Simulation summary

r2SCAN meta-GGA run on VRh2Pd in P4/mmm finished: reflectance (450 nm) = 71 %, reflectance (550 nm) = 71 %, reflectance (633 nm) = 71 %, reflectance (650 nm) = 71 %
r2SCAN meta-GGA run on LaMg2SnN in P4/mmm finished: reflectance (450 nm) = 44 %, reflectance (550 nm) = 46 %, reflectance (633 nm) = 43 %, reflectance (650 nm) = 43 %
r2SCAN meta-GGA run on NdCo2B2 in I4/mmm finished: reflectance (450 nm) = 41 %, reflectance (550 nm) = 50 %, reflectance (633 nm) = 53 %, reflectance (650 nm) = 53 %
r2SCAN meta-GGA run on BaNiZn2 in Cmcm finished: reflectance (450 nm) = 50 %, reflectance (550 nm) = 56 %, reflectance (633 nm) = 59 %, reflectance (650 nm) = 60 %
r2SCAN meta-GGA run on Ta6Mo in I4/mmm finished: reflectance (450 nm) = 47 %, reflectance (550 nm) = 45 %, reflectance (633 nm) = 47 %, reflectance (650 nm) = 48 %
r2SCAN meta-GGA run on Ra2Ge in Pnma finished: reflectance (450 nm) = 50 %, reflectance (550 nm) = 49 %, reflectance (633 nm) = 53 %, reflectance (650 nm) = 53 %
r2SCAN meta-GGA run on Rh4AgGa5 in P4/mmm finished: reflectance (450 nm) = 47 %, reflectance (550 nm) = 53 %, reflectance (633 nm) = 59 %, reflectance (650 nm) = 59 %
r2SCAN meta-GGA run on NiCuP in F-43m finished: reflectance (450 nm) = 30 %, reflectance (550 nm) = 33 %, reflectance (633 nm) = 52 %, reflectance (650 nm) = 58 %
r2SCAN meta-GGA run on YCo2Ga3 in P6/mmm finished: reflectance (450 nm) = 43 %, reflectance (550 nm) = 46 %, reflectance (633 nm) = 54 %, reflectance (650 nm) = 55 %
r2SCAN meta-GGA run on LaScCu2 in P4/mmm finished: reflectance (450 nm) = 51 %, reflectance (550 nm) = 49 %, reflectance (633 nm) = 51 %, reflectance (650 nm) = 51 %
r2SCAN meta-GGA run on Ca3YIn4 in P4/mmm finished: reflectance (450 nm) = 60 %, reflectance (550 nm) = 63 %, reflectance (633 nm) = 59 %, reflectance (650 nm) = 59 %
r2SCAN meta-GGA run on HfTa5 in Cmmm finished: reflectance (450 nm) = 38 %, reflectance (550 nm) = 40 %, reflectance (633 nm) = 63 %, reflectance (650 nm) = 67 %
r2SCAN meta-GGA run on La2YbH8 in Immm finished: reflectance (450 nm) = 26 %, reflectance (550 nm) = 19 %, reflectance (633 nm) = 19 %, reflectance (650 nm) = 19 %
r2SCAN meta-GGA run on RhZn15 in P-6m2 finished: reflectance (450 nm) = 69 %, reflectance (550 nm) = 65 %, reflectance (633 nm) = 65 %, reflectance (650 nm) = 66 %
r2SCAN meta-GGA run on Ta2S3 in P21/m finished: reflectance (450 nm) = 36 %, reflectance (550 nm) = 35 %, reflectance (633 nm) = 34 %, reflectance (650 nm) = 33 %
r2SCAN meta-GGA run on LiIrGa2 in Fm-3m finished: reflectance (450 nm) = 43 %, reflectance (550 nm) = 36 %, reflectance (633 nm) = 60 %, reflectance (650 nm) = 67 %
r2SCAN meta-GGA run on CoRu2Al3 in P4/mmm finished: reflectance (450 nm) = 37 %, reflectance (550 nm) = 43 %, reflectance (633 nm) = 47 %, reflectance (650 nm) = 48 %
r2SCAN meta-GGA run on Ag4Zn in C2/m finished: reflectance (450 nm) = 79 %, reflectance (550 nm) = 91 %, reflectance (633 nm) = 93 %, reflectance (650 nm) = 93 %
r2SCAN meta-GGA run on La2IrSn in P21/m finished: reflectance (450 nm) = 44 %, reflectance (550 nm) = 40 %, reflectance (633 nm) = 43 %, reflectance (650 nm) = 45 %
r2SCAN meta-GGA run on NiPd4In5 in P4/mmm finished: reflectance (450 nm) = 43 %, reflectance (550 nm) = 44 %, reflectance (633 nm) = 45 %, reflectance (650 nm) = 47 %
r²SCAN+rVV10 run on Ba4InI2Br in P2/m finished: reflectance (450 nm) = 18 %, reflectance (550 nm) = 24 %, reflectance (633 nm) = 25 %, reflectance (650 nm) = 27 %
r2SCAN meta-GGA run on YScRh in Pnma finished: reflectance (450 nm) = 47 %, reflectance (550 nm) = 45 %, reflectance (633 nm) = 50 %, reflectance (650 nm) = 51 %
r2SCAN meta-GGA run on MnAuAl2 in P4/mmm finished: reflectance (450 nm) = 45 %, reflectance (550 nm) = 56 %, reflectance (633 nm) = 56 %, reflectance (650 nm) = 57 %
r2SCAN meta-GGA run on Sr3Zn3Al2 in Cmcm finished: reflectance (450 nm) = 54 %, reflectance (550 nm) = 57 %, reflectance (633 nm) = 60 %, reflectance (650 nm) = 60 %